Simulation summary

Crystal, Space group, Case, Method, Result
Cs2Co3F12, C2/m, transition: Curie, r²SCAN+U fit to orders, Curie-Weiss temperature by the fit to orders -43 K
Rb2Ba2V3F12, R-3m, transition: Curie, r²SCAN+U fit to orders, Curie-Weiss temperature by the fit to orders -79 K
CrN (chromium(III) nitride), R-3m, transition: Néel, r²SCAN fit to orders, Curie-Weiss temperature by the fit to orders -1793 K
NaCrCl3, Cc, transition: Curie, PBE+U fit to orders, Curie-Weiss temperature by the fit to orders 100 K; magnon bandwidth by the fit to orders 25 meV; spin-wave stiffness by the fit to orders 51 meV Å²